Simulation summary

With r2SCAN meta-GGA, we obtain for VCr2 in I4/mmm a unscreened plasma energy of free electrons of 5.18 eV, a least unscreened plasma energy over polarisations of 4.43 eV, a lowest plasmon of 10.22 eV, a sunlight absorbed by an opaque piece of 44 %, a daylight through a 10 nm film of 13 % and a width of hyperbolic range of 0.00 eV.